Calculated properties

| compound | symmetry | system | method | theoretical energy gap [eV] | expt. |
|---|---|---|---|---|---|
| Pt8Ag | P-31m | (0001) surface, 6.8 Å film | HSE06 hybrid DFT | 0.00 | - |
| Tl4InI5 | Immm | (010) slab, 6.9 Å slab | r2SCAN meta-GGA | 2.88 | - |
| ThIrBi | - | slab cut parallel to the (110) plane, ≈7 Å thick, Th → Sc substitution at the outermost Th sites | HSEsol | 0.00 | - |
| La3Co3Sb | P63/m | - | DFT (PBEsol) | 0.00 | - |
| FePtCu | Imm2 | (100) slab, 5.4 Å slab | AM05 | 0.00 | - |
| Y2Rh2In | Immm | (010) slab, 11.6 Å slab | HSE06 hybrid DFT | 0.00 | - |
| MgTe | - | slab cut parallel to the (010) plane, film thickness ~14 Å | r2SCAN meta-GGA | 3.04 | - |
| TaPd2Cu | P4/mmm | (110) slab, 10.0 Å slab | rev-vdW-DF2 | 0.00 | - |
| AgNiO2 | - | (001) film, about 7 Å thick (on the ordered crystal's own axes) | DFT (PBEsol) | 0.00 | - |
| ZrNi2Sn | P63/mmc | (10-10) slab, 11.0 Å slab | HSEsol | 0.00 | bulk ZrNi2Sn (Heusler, Fm-3m): band gap 0 eV (a metal, no gap) |
| 1T-Ta2CS2 | P-3m1 | sheet, 3 layers | HSE12 | 0.00 | - |
| Ti3S4Te2 | C2/m | - | vdW-DF3-opt1 | 0.00 | - |
| Pt2Ni5Al7 | P2/m | - | HSE12 | 0.00 | - |
| Zr5Ru4Ni | P4/mmm | (110) slab, 9.1 Å slab | r²SCAN+rVV10 | 0.00 | - |
| LaRuZn | - | slab cut parallel to the (10-10) plane, around 12 Å in thickness, indices relative to the ordered structure's axes | optB88-vdW | 0.00 | - |
| Gd2Pd4Si3Ge | Amm2 | - | HISS | 0.00 | - |
| NiAl2 | Fm-3m | - | HSE06 hybrid DFT | 0.00 | - |
| CsRbPbCd2Se4 | Cm | - | TASK | 2.66 | - |
| AgCu3Au4Sn4 | C2/m | (010) surface, 13.1 Å film | r²SCAN+D3(BJ)-ATM | 0.00 | - |
| Nb5Pd4As4 | I4/m | (110) slab, 14.8 Å slab | DFT (PBEsol) | 0.00 | - |
| Ag2Cu7 | R-3 | (11-20) slab, 4.6 Å slab | DFT-LDA | 0.00 | - |
| MoRhP | Pnma | - | HSE06 hybrid DFT | 0.00 | - |
| CdZnTe2 | Pmc21 | (110) slab, 7.7 Å slab | HSE12 | 2.63 | - |
| CsSrBr3 | R3c | (11-20) slab, 4.2 Å slab | HSE06 hybrid DFT | 5.00 | - |
| La2C2O | C2/c | (010) slab, 8.6 Å slab | HSE12s | 0.00 | - |
| Na2CN2 | C2/m | (010) surface, 4.9 Å film | HSE06 hybrid DFT | 3.71 | - |
| Sc6Ru5Ge | Immm | (001) slab, 6.7 Å slab | HSE06 hybrid DFT | 0.00 | - |
| AgPd4Sn | R3 | - | AM05 | 0.00 | - |
| IrRhAl4 | - | slab cut parallel to the (010) plane, roughly 7 angstroms thick, using the ordered phase's crystallographic axes, outermost aluminum atoms replaced by nickel | HISS | 0.00 | - |
| Co3CuO | Pm-3m | - | r2SCAN meta-GGA | 0.00 | - |
| Ru2Ni3Pt5Pd2 | Imm2 | - | DFT (PBEsol) | 0.00 | - |
| RaCd2P2 | P-3m1 | (11-20) slab, 11.0 Å slab | HSE06 hybrid DFT | 1.08 | - |